First-principles data

When a neutral O vacancy defect (Vac_O) in Mo3O10Rb2 [C2/c, no. 15] (O-rich) is calculated with r2SCAN, the E_f is 3.50 eV.

When Al6FeSi2 [P-62m, no. 189] is calculated with r2SCAN, the shear modulus of elasticity is 65 GPa and the Young's modulus E is 161 GPa.